Simulation summary

rhombohedral yttrium magnesium vanadium sulfide Y3Mg2VS8 (R-3m) was studied in DFT-r2SCAN, where its rms displacement along one axis at 298 K (Y) equals 0.099 Å, its rms displacement along one axis at 298 K (Mg) equals 0.105 Å, its rms displacement along one axis at 298 K (V) equals 0.094 Å and its rms displacement along one axis at 298 K (S) equals 0.098 Å. Within DFT-r2SCAN, Cu3Au-type Zn3Ti is found to have a rms displacement along one axis at 298 K (Ti) of 0.072 Å and a rms displacement along one axis at 298 K (Zn) of 0.088 Å. Within r2SCAN+rVV10, monoclinic calcium tin sulfide CaSnS2 (P2_1/m) is found to have a rms displacement along one axis at 298 K (Ca) of 0.098 Å, a rms displacement along one axis at 298 K (Sn) of 0.127 Å and a rms displacement along one axis at 298 K (S) of 0.098 Å. rhombohedral SrZnS2O8 (R-3) was studied in DFT-r2SCAN, where its rms displacement along one axis at 298 K (Sr) equals 0.106 Å, its rms displacement along one axis at 298 K (Zn) equals 0.090 Å, its rms displacement along one axis at 298 K (S) equals 0.077 Å and its rms displacement along one axis at 298 K (O) equals 0.102 Å. Within DFT-r2SCAN, cubic NbFeSb (niobium iron antimonide) (F-43m) is found to have a rms displacement along one axis at 298 K (Nb) of 0.059 Å, a rms displacement along one axis at 298 K (Fe) of 0.059 Å and a rms displacement along one axis at 298 K (Sb) of 0.059 Å. Within r2SCAN+rVV10, CsGa3S5 (P21/c) is found to have a rms displacement along one axis at 298 K (Cs) of 0.159 Å, a rms displacement along one axis at 298 K (Ga) of 0.110 Å and a rms displacement along one axis at 298 K (S) of 0.121 Å. Within r2SCAN+U, orthorhombic GeV2O4F2 (Pnma) is found to have a rms displacement along one axis at 298 K (Ge) of 0.060 Å, a rms displacement along one axis at 298 K (V) of 0.064 Å, a rms displacement along one axis at 298 K (O) of 0.076 Å and a rms displacement along one axis at 298 K (F) of 0.099 Å. Within r2SCAN+U, orthorhombic NaFePO4 (sodium iron phosphate) (Pnma) is found to have a rms displacement along one axis at 298 K (Na) of 0.113 Å, a rms displacement along one axis at 298 K (Fe) of 0.093 Å, a rms displacement along one axis at 298 K (P) of 0.069 Å and a rms displacement along one axis at 298 K (O) of 0.096 Å. Within DFT-r2SCAN, K3Tm(PO4)2 (P21/m) is found to have a rms displacement along one axis at 298 K (K) of 0.111 Å, a rms displacement along one axis at 298 K (Tm) of 0.076 Å, a rms displacement along one axis at 298 K (P) of 0.072 Å and a rms displacement along one axis at 298 K (O) of 0.102 Å. hexagonal yttrium manganese aluminum sulfide Y3MnAlS7 (P6_3) was studied in DFT-r2SCAN, where its rms displacement along one axis at 298 K (Y) equals 0.092 Å, its rms displacement along one axis at 298 K (Mn) equals 0.098 Å, its rms displacement along one axis at 298 K (Al) equals 0.087 Å and its rms displacement along one axis at 298 K (S) equals 0.089 Å. tetragonal magnesium zinc nitride Mg2ZnN2 (I4/mmm) was studied in DFT-r2SCAN, where its rms displacement along one axis at 298 K (Mg) equals 0.074 Å, its rms displacement along one axis at 298 K (Zn) equals 0.082 Å and its rms displacement along one axis at 298 K (N) equals 0.075 Å. Within DFT-r2SCAN, orthorhombic TiY4Si2O9F6 (Cmcm) is found to have a rms displacement along one axis at 298 K (Y) of 0.067 Å, a rms displacement along one axis at 298 K (Ti) of 0.064 Å, a rms displacement along one axis at 298 K (Si) of 0.062 Å, a rms displacement along one axis at 298 K (O) of 0.078 Å and a rms displacement along one axis at 298 K (F) of 0.106 Å. monoclinic C3H5AgOS2 (P2_1/c) was studied in r2SCAN+rVV10, where its rms displacement along one axis at 298 K (Ag) equals 0.173 Å, its rms displacement along one axis at 298 K (H) equals 0.242 Å, its rms displacement along one axis at 298 K (C) equals 0.157 Å, its rms displacement along one axis at 298 K (O) equals 0.158 Å and its rms displacement along one axis at 298 K (S) equals 0.150 Å. C15 Co2Zr was studied in DFT-r2SCAN, where its rms displacement along one axis at 298 K (Zr) equals 0.088 Å and its rms displacement along one axis at 298 K (Co) equals 0.069 Å. monoclinic YS2 (yttrium disulfide) (P2_1/c) was studied in DFT-r2SCAN, where its rms displacement along one axis at 298 K (Y) equals 0.084 Å and its rms displacement along one axis at 298 K (S) equals 0.086 Å. monoclinic CoTeO4 (P2/m) was studied in r2SCAN+U+rVV10, where its rms displacement along one axis at 298 K (Co) equals 0.098 Å, its rms displacement along one axis at 298 K (Te) equals 0.077 Å and its rms displacement along one axis at 298 K (O) equals 0.091 Å. rhombohedral MgCN2 (magnesium cyanamide) (R-3m) was studied in DFT-r2SCAN, where its rms displacement along one axis at 298 K (Mg) equals 0.085 Å, its rms displacement along one axis at 298 K (C) equals 0.079 Å and its rms displacement along one axis at 298 K (N) equals 0.091 Å. Within r2SCAN+U, monoclinic indium gallium molybdenum oxide InGa2MoO6 (C2/c) is found to have a rms displacement along one axis at 298 K (In) of 0.067 Å, a rms displacement along one axis at 298 K (Ga) of 0.066 Å, a rms displacement along one axis at 298 K (Mo) of 0.059 Å and a rms displacement along one axis at 298 K (O) of 0.078 Å. trigonal TiBr2 (titanium dibromide) (P-3m1) was studied in r2SCAN+U+rVV10, where its rms displacement along one axis at 298 K (Ti) equals 0.121 Å and its rms displacement along one axis at 298 K (Br) equals 0.122 Å. Within DFT-r2SCAN, orthorhombic Al6Mn is found to have a rms displacement along one axis at 298 K (Mn) of 0.062 Å and a rms displacement along one axis at 298 K (Al) of 0.094 Å. Within DFT-r2SCAN, tetragonal TaB2 (tantalum diboride) (I4_1/amd) is found to have a rms displacement along one axis at 298 K (Ta) of 0.048 Å and a rms displacement along one axis at 298 K (B) of 0.059 Å. D022 tantalum trialuminide was studied in DFT-r2SCAN, where its rms displacement along one axis at 298 K (Ta) equals 0.050 Å and its rms displacement along one axis at 298 K (Al) equals 0.071 Å. Within r2SCAN+U, triclinic FeB2O4 (P-1) is found to have a rms displacement along one axis at 298 K (Fe) of 0.071 Å, a rms displacement along one axis at 298 K (B) of 0.063 Å and a rms displacement along one axis at 298 K (O) of 0.065 Å. TaMn2B4 (Immm) was studied in DFT-r2SCAN, where its rms displacement along one axis at 298 K (Ta) equals 0.041 Å, its rms displacement along one axis at 298 K (Mn) equals 0.052 Å and its rms displacement along one axis at 298 K (B) equals 0.059 Å. Within DFT-r2SCAN, cubic Er6Cu16Al7 intermetallic (Fm-3m) is found to have a rms displacement along one axis at 298 K (Er) of 0.077 Å, a rms displacement along one axis at 298 K (Cu) of 0.085 Å and a rms displacement along one axis at 298 K (Al) of 0.079 Å. triclinic Zn2AsO5H (P-1) was studied in DFT-r2SCAN, where its rms displacement along one axis at 298 K (Zn) equals 0.098 Å, its rms displacement along one axis at 298 K (H) equals 0.165 Å, its rms displacement along one axis at 298 K (As) equals 0.077 Å and its rms displacement along one axis at 298 K (O) equals 0.100 Å. monoclinic C4H4CoN2O6V2 (C2/c) was studied in r2SCAN+rVV10, where its rms displacement along one axis at 298 K (Co) equals 0.088 Å, its rms displacement along one axis at 298 K (V) equals 0.077 Å, its rms displacement along one axis at 298 K (C) equals 0.126 Å, its rms displacement along one axis at 298 K (O) equals 0.106 Å, its rms displacement along one axis at 298 K (N) equals 0.110 Å and its rms displacement along one axis at 298 K (H) equals 0.202 Å. Within DFT-r2SCAN, monoclinic Zn2SiF8 (C2/m) is found to have a rms displacement along one axis at 298 K (Zn) of 0.093 Å, a rms displacement along one axis at 298 K (Si) of 0.079 Å and a rms displacement along one axis at 298 K (F) of 0.106 Å. monoclinic barium gold iodide Ba5AuI5 (C2/m) was studied in r2SCAN+rVV10, where its rms displacement along one axis at 298 K (Ba) equals 0.151 Å, its rms displacement along one axis at 298 K (Au) equals 0.149 Å and its rms displacement along one axis at 298 K (I) equals 0.205 Å. Within DFT-r2SCAN, hexagonal cesium aluminum fluoride Cs3Al2F9 (P6_3/mmc) is found to have a rms displacement along one axis at 298 K (Cs) of 0.144 Å, a rms displacement along one axis at 298 K (Al) of 0.116 Å and a rms displacement along one axis at 298 K (F) of 0.139 Å. Within r2SCAN+U+rVV10, monoclinic C2H6NiO6 (nickel formate dihydrate) (P2_1/c) is found to have a rms displacement along one axis at 298 K (Ni) of 0.102 Å, a rms displacement along one axis at 298 K (H) of 0.195 Å, a rms displacement along one axis at 298 K (C) of 0.126 Å and a rms displacement along one axis at 298 K (O) of 0.134 Å. Aurivillius-phase calcium bismuth tantalate (Cmc2_1) was studied in DFT-r2SCAN, where its rms displacement along one axis at 298 K (Ca) equals 0.079 Å, its rms displacement along one axis at 298 K (Bi) equals 0.089 Å, its rms displacement along one axis at 298 K (Ta) equals 0.057 Å and its rms displacement along one axis at 298 K (O) equals 0.087 Å.